crystal  theory  energy gain of noncollinear order over the lowest collinear state [meV per magnetic atom]  energy lowering due to spin noncollinearity with the structure frozen [meV per magnetic atom]  noncoplanar stabilization energy relative to the most stable coplanar or collinear spin configuration [meV per magnetic atom]  stabilization energy of the most stable spin configuration found, collinear or not, relative to the trial's own configuration [meV per magnetic atom]  angle between the closest noncollinear magnetic moments [°]  net magnetic moment per magnetic atom with unconstrained spin directions [μB]
manganese nickel nitride antiperovskite  r²SCAN  17.9  23.2  0.0  17.9  120  0.00